## tetragonal Ba2Mg4InGa3 (P-4m2, #115), cadmium substituting for magnesium (site 2 of 3), 1 in 16
r2SCAN+SOC results
substitution energy: -0.1 eV

## monoclinic ZrTiGe4O12 (C2, #5), neutral titanium self-interstitial, 36-atom cell, from the pure elements
PBEsol results
remark: doubtful
formation enthalpy: -1.4 eV

## hexagonal SrHOI (P6_3mc, #186), neutral oxygen self-interstitial, 32-atom cell
DD-RSH-CAM results
theoretical max. energy gap near EF: 4.982 eV
theoretical energy separation between the highest filled and lowest empty states: 4.982 eV

## La2ZnIn (P4/mmm), (110) surface, 8.0 Å film
HSE12 results
theoretical bandgap energy: 0.0 eV

## Hf6PtAl2 (P-62m), Cd substituting for Al, 1 in 6
HSE03 results
density of states within about 0.4 eV of the Fermi energy: 0.736 states/eV per atom

## CsCl-type CoSi (Pm-3m, #221), rhenium substituting for cobalt, 1 in 16
OFR2 results
remark: doubtful: it includes the strain energy of another functional's geometry
substitution energy: 0.7 eV

## hexagonal Ti3Nb2Ge3 (P6_3/mcm, #193), tantalum substituting for titanium, 1 in 12
r²SCAN results
unit-cell parameter a: 7.643 angstrom
unit-cell parameter c: 5.302 angstrom
⟨d⟩ from the doped site to its 5 NNs: 2.719 angstrom
relative change in volume per atom: -0.007 %

## hexagonal Ti2Si3 (P6_3/mmc, #194), manganese substituting for titanium, 1 in 16
PET-OMat-S (machine-learned potential) results
substitution energy: 1.0 eV

## monoclinic HgZn2Te3 (Pm, #6), neutral missing zinc atom (site 4 of 4), 24-atom cell
r²SCAN results
theoretical max. energy gap near EF: 0.875 eV
theoretical energy separation between the highest filled and lowest empty states: 0.000 eV

## trigonal Rh2Pd (P-3m1, #164)
PBEsol results
density of states within about 0.4 eV of the Fermi energy: 1.554 states/eV per atom

## tetragonal ZrNiSi(001) slab (P4/nmm, #129), 12.7 Å film
LDA results
remark: doubtful: it includes the strain energy of another functional's geometry
surface energy σ: 1.9 J/m^2

## hexagonal YHBrI (P6_3mc, #186)
HSE06+D3 results
theoretical lowest direct bandgap: 4.289 eV